Computed values

Formula  Symmetry  System  Theory  Shortest Bi–Bi distance [Å]
ordered In<sub>3</sub>Ga<sub>6</sub>As<sub>1.5</sub>Sb<sub>6.5</sub>Bi  Cm, #8  closely spaced dopants  r2SCAN  4.396
Pt<sub>14</sub>BiSi<sub>20</sub>  P1, #1  closely spaced dopants  r2SCAN  3.438
La<sub>6</sub>Ag<sub>6</sub>BiSb<sub>5</sub>  P-62m, #189  closely spaced dopants  r2SCAN  4.742
BiSb<sub>11</sub>Te<sub>12</sub>  P-3m1, #164  mid pair  r²SCAN+D3(BJ)  6.394